At the r2SCAN+D3(BJ) level, a 2D form of InSb5Te9 in Cm (2 monolayers) (remark: doubtful) shows an IP of 5.04 eV. At the HSE06 level, V5Mo (010) in C2/m (film thickness 8.5 Å) (remark: doubtful: it includes the strain energy of another functional's geometry) shows a surface energy σ of 2.70 J/m². At the r2SCAN level, BaPtAl2 (001) in Cmcm (film thickness 11.0 Å) shows a surface energy σ of 1.00 J/m². According to r2SCAN, Hf2RuRh (110) in P4/mmm (film thickness 4.5 Å) has a nearest-neighbor distance averaged over all atoms of 2.628 angstrom, a film thickness measured between the outermost atomic centers of 2.253 angstrom and a shortest interatomic distance d_min of 2.619 angstrom. According to r2SCAN, V15Ru in Pm-3m has a DOS near EF (about ±0.4 eV) of 1.423 states/eV per atom. According to PBEsol, Mg2YAg in Imm2 has a K0 of 56 GPa. At the r2SCAN+SOC level, CdZn2STe2 in P3m1 (remark: doubtful: it includes the strain energy of another functional's geometry) shows a formation energy per atom of -0.65 eV atom⁻¹. At the PBEsol level, Mg4La2PtAg (110) in Amm2 (film thickness 3.9 Å) shows a work function of 2.95 eV.